DFT-r2SCAN gives PdNiAs (P-62m) a minimum optical phonon frequency ω_min at the Γ point (imaginary modes negative) of 77.69 cm-1.

DFT-PBEsol predicts that GaAsSiO (P4/nmm) (cell parameters taken from CrAsSiO) has a minimum optical phonon frequency ω_min at the Γ point (imaginary modes negative) of -76.71 cm-1.

DFT-HSE06 predicts that Co3Ga2Ge (Cmmm) has a minimum optical phonon frequency ω_min at the Γ point (imaginary modes negative) of 122.4 cm-1.

DFT-r2SCAN gives Ta3Sb (Pm-3n) a minimum optical phonon frequency ω_min at the Γ point (imaginary modes negative) of 89.22 cm-1.

DFT-HSE06 predicts that AgHg2Cu3 (P-3m1) has a minimum optical phonon frequency ω_min at the Γ point (imaginary modes negative) of 52.90 cm-1.

DFT-r2SCAN predicts that ordered In0.25Ga0.75P (R3m) has a minimum optical phonon frequency ω_min at the Γ point (imaginary modes negative) of 54.38 cm-1, an average lattice thermal conductivity at 300 K of 42.59 W/mK, an in-plane (⊥ c) lattice thermal conductivity at 300 K of 46.91 W/mK, a lattice contribution to the c-axis thermal conductivity at 300 K of 33.96 W/mK and a directionally averaged lattice thermal conductivity at 300 K without isotope scattering of 44.57 W/mK.

DFT-PBEsol predicts that Ti2GeO (R3m) has a minimum optical phonon frequency ω_min at the Γ point (imaginary modes negative) of 107.4 cm-1.

DFT-HSE06 predicts that Ti2ZnAl (I4/mmm) has a minimum optical phonon frequency ω_min at the Γ point (imaginary modes negative) of 191.8 cm-1.

DFT-HSE06 gives PoO2 (Fm-3m) (+1% biaxial strain in the (001) plane) a minimum optical phonon frequency ω_min at the Γ point (imaginary modes negative) of -77.25 cm-1.

DFT-r2SCAN gives K2HSCl (P21/m) a minimum optical phonon frequency ω_min at the Γ point (imaginary modes negative) of 54.08 cm-1, an average high-frequency dielectric constant of 2.456 and a mean long-wavelength refractive index of 1.567.

DFT-r2SCAN predicts that Ga3InN3As (P3m1) has a minimum optical phonon frequency ω_min at the Γ point (imaginary modes negative) of 35.71 cm-1.

HSEsol gives CaIn3 (Pm-3m) a minimum optical phonon frequency ω_min at the Γ point (imaginary modes negative) of 77.23 cm-1.